Simulation summary

At the TASK level, H4CuO2Cl2 (Pmna) (at 2.5 GPa) (remark: doubtful) shows an average electron effective mass of 2.82 m₀.
At the HSE06 level, monoclinic Bi1 Cr1 I6 (C2) shows an average electron effective mass of 1.29 m₀.